DFT results

Al-substituted ZrO2 in the tetragonal P42/nmc structure (12.5% of cation sites, filled layer by layer in adjacent planes normal to the polar phase's c axis) with charge-balancing vacancies on 3.12% of the O sublattice, stress-free, Zr28Al4O62 cell
functional: DFT (LDA)
remark: not checked against measurements; the cell is held, and may deform if free
mean electronic dielectric constant: 5.26

anion-site Se-doped P21/c monoclinic HfO2 at 1.56% of anion sites, stress-free, Hf32O63Se cell
functional: DFT (LDA)
remark: not checked against measurements
mean electronic dielectric constant: 5.16